DFT results

According to r2SCAN + T-matrix and Boltzmann transport, a substitutional erbium impurity at the silicon site in 4H-SiC (4H polytype, quasi-cubic (k) Si site, charge -1, no free-carrier scattering, 1e20 defects/cm³, averaged over directions) (remark: this method missed its lab check on dopants that give free carriers; the defect's scattering is probably a little low) has a 300 K lattice thermal conductivity with phonon MFPs boundary-limited to 20 nm of 25.5 W/mK, a 300 K lattice thermal conductivity with phonon MFPs boundary-limited to 100 nm of 53.7 W/mK and a 300 K lattice thermal conductivity with phonon MFPs boundary-limited to 1000 nm of 80.9 W/mK.